Computed values

Task: estimate the HSE06+D3 result for a free-standing 2D crystal of Bi2SSe2 (space group R3m) (1-layer) (remark: doubtful).
Answer: EA 5.2 eV

Task: estimate the PET-OMat-S (machine-learned potential) result for the (110) surface plane of Hf4ZrC2N3 (space group I4mm) (d_slab = 9.1 Å).
Answer: surface energy per unit area 1.3 J/m²

Q: What does DFT-HSE06 give for the (111) surface plane of WIr3 (space group Pm-3m) (d_slab = 8.9 Å)?
A: The calculated band gap is 0.0 eV.

Task: estimate the DFT-r2SCAN result for the neutral V_Ba defect (12-fold site) in Ba2CuTeO6 (space group C2/m) (calculated in a cell of 40 atoms).
Answer: mean outward relaxation of the nearest neighbours around the defect 0.072 angstrom and displacement d_max of the most displaced host atom 0.576 angstrom

Q: What does DFT-HSE06 give for the P_Ge defect (site 2 of 4) in SnSi7Ge8 (space group C2) (site fraction 1/24)?
A: The calculated largest gap near E_F is 0.835 eV and the calculated energy of the lowest unoccupied state relative to the highest occupied state is 0.000 eV.

Q: What does SOGGA give for Si substituting for P in InGa2AlP4 (space group I-4) (1 in 16) (remark: doubtful)?
A: The energy of substitution is 1.8 eV.

Task: estimate the PET-OMat-S+D3(BJ) (machine-learned potential) result for K3Na3Pt3SbTe5 (space group Cm) (close pair).
Answer: pair interaction energy E_int (negative values indicate attraction) -0.010 eV

Q: What does DFT-PBEsol give for the I_Te defect in Ir2AuTe4 (space group Fd-3m) (site fraction 1/32) (remark: doubtful: two programs disagree under PBEsol)?
A: The energy of substitution is 0.4 eV.

Task: estimate the DFT-r2SCAN result for the As_Te defect (next to 4 Hg) in Hg3ZnSe2Te2 (space group Pm) (site fraction 1/8).
Answer: energy of substitution 0.8 eV

Task: estimate the DFT-PBEsol result for Ga14CuTe19 (space group R3).
Answer: a-axis length 13.96 angstrom and c-axis length 17.42 angstrom

Task: estimate the SevenNet-0 (machine-learned potential) result for the (010) surface plane of SrSbO2Cl (space group P2_1/m) (d_slab = 6.2 Å).
Answer: surface energy per unit area 0.4 J/m²

Task: estimate the DFT (LDA) result for ZrTeSe4 (space group P2/m) (remark: doubtful: it includes the strain energy of another functional's geometry).
Answer: formation energy per atom -0.6 eV per atom

Q: What does r2SCAN+SOC give for the (11-20) surface plane of Nb4InC2P (space group P-6m2) (d_slab = 6.4 Å) (remark: doubtful: it includes the strain energy of another functional's geometry)?
A: The surface energy per unit area is 2.4 J/m².

Task: estimate the DFT-r2SCAN result for a neutral Ag vacancy (next to 3 Ag and 9 Au) in PdAu7Ag4 (space group P-1) (24-atom cell, from the pure elements).
Answer: defect formation energy 0.7 eV

Task: estimate the DFT-r2SCAN result for the Pd_Ge defect in Ge (germanium) (space group P-3m1) (site fraction 1/36) (remark: doubtful).
Answer: energy of substitution 0.5 eV

Q: What does DFT-HSE06 give for the Bi_Mo defect (site 2 of 2) in Mo3VS6Se2 (space group P-6m2) (site fraction 1/9) (remark: doubtful: the moment doesn't fit the electron count, so bands are partly filled on this k-mesh)?
A: The calculated energy of the lowest unoccupied state relative to the highest occupied state is 0.000 eV, the M_tot per cell is 3.556 μ_B and the largest single-site spin moment (m_max) is 1.225 μ_B.

Q: What does DFT (LDA) give for the (010) surface plane of Li2TaO3 (space group C2/m) (d_slab = 8.8 Å)?
A: The ionisation energy is 4.0 eV.

Q: What does B3PW91 give for the neutral Cl_i defect in CsCdVCl6 (space group P312) (calculated in a cell of 27 atoms)?
A: The calculated energy of the lowest unoccupied state relative to the highest occupied state is 1.878 eV, the M_tot per cell is 5 μ_B and the largest single-site spin moment (m_max) is 1.881 μ_B.

Task: estimate the PBEsol+DMFT result for the Ge_Co defect in Heusler MnCo2Si (site fraction 1/16).
Answer: highest long-lived on-site d-electron moment in the paramagnetic (PM) phase 3.305 μ_B and instantaneous d-shell moment (maximum over sites) 3.504 μ_B

Task: estimate the rev-vdW-DF2 result for Fe3Pt2Pd (space group P4/mmm).
Answer: DOS near E_F (about ±0.2 eV) 0.645 states/eV per atom, spin polarisation of the electronic states near the Fermi level -44.11 % and largest single-site spin moment (m_max) 2.842 μ_B

Q: What does GAM give for Ba2GeBi2 (space group C2/m)?
A: The cell volume per atom is 41 Å³/atom.

Q: What does HSE03 give for the Yb_Ba defect in BaCrS3 (space group P6_3/mmc) (dopant: Yb, 25%)?
A: The DOS near E_F (about ±0.4 eV) is 0.432 states/eV per atom, the spin polarisation of the electronic states near the Fermi level is 47.29 %, the M_tot per cell is 8.191 μ_B and the largest single-site spin moment (m_max) is 2.369 μ_B.

Q: What does PBEsol+DMFT give for Ti3TaRu2 (space group P4/mmm)?
A: The highest long-lived on-site d-electron moment in the paramagnetic (PM) phase is 0.117 μ_B and the instantaneous d-shell moment (maximum over sites) is 1.590 μ_B.

Q: What does DFT-r2SCAN give for the Ge_Al defect in BaAl2Ti2O8 (space group P-3) (site fraction 1/4)?
A: The M_tot per cell is 1 μ_B and the largest single-site spin moment (m_max) is 0.590 μ_B.

Task: estimate the DFT (LDA) result for the Co_Ge defect in cadmium germanium diphosphide chalcopyrite (site fraction 1/8).
Answer: M_tot per cell 1 μ_B and largest single-site spin moment (m_max) 0.619 μ_B

Task: estimate the DFT-r2SCAN result for the Pt_Co defect (next to 6 Al and 6 Co) in Co2Cu5Al5 (space group P3m1) (dopant: Pt, 25%).
Answer: DOS near E_F (about ±0.4 eV) 0.379 states/eV per atom and spin polarisation of the electronic states near the Fermi level -13.42 %

Q: What does DFT-r2SCAN give for Sc2Co3RhSn2 (space group Fmmm)?
A: The net spin moment is 0.3 μB/atom.

Q: What does PET-OMAD-S (machine-learned potential) give for the (010) surface plane of Si (elemental silicon) (space group P2_1/m) (film thickness: 11.5 Å, termination: H)?
A: The E_surf with the bulk solid and H2 molecules as reference states is 0.099 J/m².

Task: estimate the rev-vdW-DF2 result for ZrPtS3Te (space group P3m1) (remark: doubtful: it relaxed to a cell whose proportions differ from the given one's by over 8%).
Answer: DOS near E_F (about ±0.4 eV) 0.266 states/eV per atom

Q: What does DFT-PBEsol give for the (10-10) surface plane of Sc3CoGa3Sn2 (space group P-62m) (d_slab = 6.0 Å)?
A: The E_vac − E_F is 4.0 eV.

Task: estimate the r2SCAN+SOC result for a neutral Pt vacancy in TiPtNiZn (space group I-4m2) (32-atom cell, from the pure elements).
Answer: defect formation energy 3.0 eV

Q: What does PET-OMat-S (machine-learned potential) give for BaSrMg10Ni4 (space group C2/m)?
A: The formation energy per atom is -0.1 eV per atom.